B1WC predicts that CdPbO3 (R-3, no. 148) has a calculated direct band gap of 1.090 eV.
SevenNet-l3i5 (machine-learned potential) gives Hf2TiVO8 (Imm2) an average volume per atom of 11.6 Å3/atom.
MEAM (force field) gives β-cobalt metal a longitudinal wave velocity of the polycrystalline aggregate of 5.946 km s⁻¹, a polycrystalline transverse sound velocity of 3.162 km s⁻¹ and a Debye temperature from elastic wave velocities of 472.2 K. Measurements on Co (Fm-3m) find a Debye temperature of 410 K (cubic). Measurements on Co (P63/mmc) find a longitudinal speed of sound of 5.88 km/s (293 K) and a transverse speed of sound of 3000 m/s.
GGA-PBEsol predicts that MgMnCu4Zn2 (P4/mmm, no. 123) ((100)-plane biaxial strain: -1.5%) has a magnetization M of 0.00 μB/atom.
optB88-vdW gives In2PSb (P-4m2, no. 115) a mean density of states in a window of roughly ±0.2 eV centred on E_F of 0.401 states/eV per atom and an average Fermi velocity of 9.436 10⁵ m/s.
PET-OMat-S (machine-learned potential) predicts that LuCu2Ni2In (P-4m2, no. 115) (remark: without LO-TO splitting) has an ω_max(Γ) of 292 1/cm.
r²SCAN50 predicts that MgNiSn2O6 (R3, no. 146) (magnetic moments reversed on every other (0001) plane) has a calculated band gap of 8.00 eV.
MACE-MPA-0 (machine-learned potential) gives IrRh2Fe3Pt2 (Fmmm, no. 69) a lowest zone-centre optic mode frequency (negative when imaginary) of 74.75 1/cm.
rSCAN gives PbHg2Se2Te (P3m1, no. 156) a mean density of states in a window of roughly ±0.2 eV centred on E_F of 0.196 states/eV per atom.
non-SCC DFTB (tight binding) gives silicon(IV) oxide (P6_322, no. 182) (-1.6% uniaxial strain parallel to [11-20]) a strain energy of 0.744 meV/atom and a σ (uniaxial, tension positive) of -1.046 GPa.
HSE gives Ba3Ag2P4 (C2/m) a heat of formation of -0.78 eV atom⁻¹.
GGA-PBEsol predicts that Co2NiIn (P4/mmm, no. 123) has a mean density of states in a window of roughly ±0.2 eV centred on E_F of 1.394 states/eV per atom, an average Fermi velocity of 1.664 10⁵ m/s, a spin polarisation near the Fermi level of -81.65 %, a Hill shear modulus of 61.04 GPa, an aggregate Young's modulus Y (VRH) of 164.4 GPa and an elastic tensor component C11 of 227.5 GPa.
r²SCAN gives CaSnSb2O8 (C2/m, no. 12) a bulk elastic modulus of 176 GPa.
GGA-PBEsol predicts that Hf3TaSn2 (P-3m1, no. 164) has a heat of formation of -0.28 eV atom⁻¹.
MVS predicts that ZrRuSi (P-62m, no. 189) has a mean density of states in a window of roughly ±0.2 eV centred on E_F of 0.421 states/eV per atom.
PET-OMat-S (machine-learned potential) gives Hf2ZrN2 (R3m) (at 5 GPa) an average volume per atom of 13.8 Å3/atom.
rVV10 gives C8H6N2O2Te4 (P-1, no. 2) ((010)-plane biaxial strain: +3%) (remark: doubtful: the cell isn't fully relaxed) a strain energy of 2.128 meV/atom and an average in-plane normal stress (+ tensile, − compressive) of 0.717 GPa.
r²SCAN gives Sc2Ti2BiSb (Cmmm, no. 65) a mean density of states in a window of roughly ±0.4 eV centred on E_F of 1.068 states/eV per atom and an E − E(I4mm ordering) of 1.670 meV/atom.
r²SCAN predicts that Ta2Nb2VN5 (P-6m2) (-1.5% biaxial strain in the (0001) plane) has an average volume per atom of 10.2 Å3/atom.
GGA-PBEsol predicts that ZrTaN2 (Pmma, no. 51) (remark: without LO-TO splitting) has an ω_max(Γ) of 669 1/cm.
GGA-PBEsol gives ZrW2C2 (Immm, no. 71) a heat of formation of -0.36 eV atom⁻¹.
HSE gives BeMg2Se2Te (P3m1, no. 156) a calculated band gap of 3.16 eV.
r²SCAN gives CaMg2S3 (C2/c, no. 15) (remark: doubtful) an effective mass of electrons of 0.46 m_0.
HSE gives chalcopyrite silver indium disulfide (I-42d, no. 122) (-1.5% uniaxial strain parallel to [110]) an effective mass of electrons of 0.16 m_0.
GGA-PBEsol gives SrMnAs (P4/nmm, no. 129) (at a pressure of 4.5 GPa) an average volume per atom of 20.1 Å3/atom.
SCAN predicts that Li2CdGeS3Se (Cm, no. 8) has an effective mass of electrons of 0.24 m_0.
RPA@r²SCAN gives gold monosulfide (Fm-3m, no. 225) a relative energy vs. the P21/c polymorph of 273.5 meV/atom.
MACE-MPA-0 (machine-learned potential) gives Sr2Zr2N5 (P4/mmm) (remark: without LO-TO splitting) an ω_max(Γ) of 774 1/cm.
BEEF-vdW gives PdPbCl6 (R-3m, no. 166) (remark: doubtful: it relaxed to a cell whose proportions differ from the given one's by over 8%) a heat of formation of -0.76 eV atom⁻¹.
r²SCAN predicts that Hf2GaC (R3m, no. 160) (at a pressure of 2 GPa) has an average Fermi velocity of 6.399 10⁵ m/s.
LAK gives InSnBi (Pnma, no. 62) a mean density of states in a window of roughly ±0.4 eV centred on E_F of 0.503 states/eV per atom.
HSE gives Eu3SnSeTe3 (R3m, no. 160) a maximum spin magnetic moment on a single atom of 6.968 μ_B.